crystal, symmetry, system, theory, remark, net magnetic moment [μB/atom]
tetragonal Fe4Co3Pt intermetallic, "P4/mmm, no. 123", -, DFT-PBE, -, 2.06
hexagonal tungsten molybdenum vanadium selenide (WMo2VSe8), "P-6m2, no. 187", -, rVV10, -, 0.07
orthorhombic strontium cobalt oxide (Sr4Co2O7), "Cmce, no. 64", -, PBE+U, -, 0.31
trigonal hafnium zirconium vanadium oxide (HfZrVO6), "P3m1, no. 156", -, BLYP, -, 0.11
FeMoPBi, P3m1, +2.25% shear strain between [0001] and [1-100], DFT (LDA), -, 0.00
rhombohedral scandium titanium iron oxide (ScTi2FeO6), "R3, no. 146", -, WC, -, 0.30
Mn3Rh2Al3, P-6m2, -, DFT-r2SCAN, -, 1.50
cubic zinc iron selenide (ZnFe2Se4), "Fd-3m, no. 227", -, WC, not the ground state, 0.29
Ca7Mn4Ga4Sn9, P4/m, -, DFT-PBE, -, 0.46
cubic Mo6CoIr intermetallic, "Pm-3, no. 200", -, DFT-r2SCAN, -, 0.36
rhombohedral AuVC2O6, "R-3, no. 148", -, DFT (LDA), doubtful, 0.20
orthorhombic lanthanum manganese phosphide (LaMn5P3), "Cmcm, no. 63", -, DFT-PBE, -, 0.00
monoclinic cobalt vanadium aluminum oxide (Co3VAlO6), "Cm, no. 8", -, DFT-r2SCAN, -, 0.00
trigonal CoAgAl intermetallic, "P3m1, no. 156", "+2.4% biaxial strain in (0001), no Poisson relaxation", DFT-r2SCAN, -, 0.53
GeFe2O4, Fd-3m, "+2.4% biaxial strain in the (110) plane, other dimensions held", DFT-PBEsol, -, 1.14
CoNiSi, F-43m, -, DFT-r2SCAN, -, 0.68